r2SCAN ΔSCF on r2SCAN+rVV10 geometries run on amorphous HfO2 with a surface OH density of 6.7 nm⁻², surface Hf atom (bonded to 6 O, and to O of the adsorbate; 2.3 Å below the adsorbate-free surface's top heavy atom; one of 2 alike) beside intact adsorbed butanal, coverage 0.84 per nm² (remark: its lab check passed, but had no case like this; one small patch, and a learned potential made the glass; a bond of the surface opens; less sure for a transition metal in a compound) finished: ΔE_B(Hf 4f7/2) relative to the substrate line = 0.47 eV, Hf 4f7/2 CLS in the initial-state approximation, relative to the substrate peak = 0.29 eV, final-state term of ΔE_B(Hf 4f7/2) relative to the substrate peak = 0.18 eV